Calculations on Si$_{3}$O$_{5}$Br$_{2}$ (I$\bar{4}$, #82) with DFT (r2SCAN) yield a self-trapped hole (STH) binding energy of 0.96 eV and a depth of the in-gap state of the self-trapped hole of 2.35 eV.
With DFT (r2SCAN), we obtain for Li$_{2}$MgO$_{2}$ (P$\bar{3}$m1, #164) a self-trapped hole (STH) binding energy of 0.44 eV and a depth of the in-gap state of the self-trapped hole of 1.45 eV.
With r2SCAN+rVV10, we obtain for cubic perovskite CsMgCl3 (Pm-3m) a self-trapped hole (STH) binding energy of 0.69 eV, a depth of the in-gap state of the self-trapped hole of 2.44 eV and a hole polaron migration barrier of 0.19 eV.
Calculations on Zr(HPO3)2 (P-3) with r2SCAN+rVV10 yield a self-trapped hole (STH) binding energy of 0.60 eV and a depth of the in-gap state of the self-trapped hole of 1.90 eV.
Calculations on K2TiTeO6 (R3) with DFT (r2SCAN) yield a self-trapped hole (STH) binding energy of 1.02 eV and a depth of the in-gap state of the self-trapped hole of 2.59 eV.
With DFT (r2SCAN), we obtain for K8(O2)(PO4)2 (C2/m) a self-trapped hole (STH) binding energy of 1.44 eV and a depth of the in-gap state of the self-trapped hole of 2.88 eV.
Calculations on ordered Ba$_{0.5}$Sr$_{0.5}$F$_{2}$ (P4/nmm, #129) with r2SCAN+rVV10 yield a self-trapped hole (STH) binding energy of 1.88 eV and a depth of the in-gap state of the self-trapped hole of 4.54 eV.
Calculations on LiSiBO4 (I-4) with DFT (r2SCAN) yield a self-trapped hole (STH) binding energy of 1.11 eV and a depth of the in-gap state of the self-trapped hole of 2.74 eV.
Calculations on Sr2AuO2I (R-3m) with DFT (r2SCAN) yield a self-trapped hole (STH) binding energy of 0.54 eV and a depth of the in-gap state of the self-trapped hole of 1.31 eV.
Calculations on Li2AlON (P63mc) with DFT (r2SCAN) yield a self-trapped hole (STH) binding energy of 0.43 eV and a depth of the in-gap state of the self-trapped hole of 1.46 eV.
With DFT (r2SCAN), we obtain for LuSc(PO$_{4}$)$_{2}$ (I$\bar{4}$m2, #119) a self-trapped hole (STH) binding energy of 0.51 eV and a depth of the in-gap state of the self-trapped hole of 1.56 eV.
With r2SCAN+rVV10, we obtain for Cs$_{2}$ZnO$_{2}$ (I4/mmm, #139) a self-trapped hole (STH) binding energy of 0.25 eV and a depth of the in-gap state of the self-trapped hole of 0.83 eV.